With DFT (PBEsol), we obtain for cubic zinc telluride (ZnTe) in F-43m, no. 216 (stretched along [110], otherwise unconstrained) a true axial stress σt under 28.7% tensile strain of 7.51 GPa and a true axial stress σt under 30% tensile strain of 7.34 GPa.